Computed values

PBEsol predicts that InRhU in P$\bar{6}$2m (biaxially strained by +1% in the (0001) plane) has a density of states within about 0.2 eV of the Fermi energy of 2.107 states/eV per atom, a spin polarization near the Fermi level of 57.51 %, a maximum site-projected spin moment of 1.687 μ_B, an elastic strain energy of 1.478 meV/atom and an average in-plane normal stress (+ tensile, − compressive) of 0.793 GPa.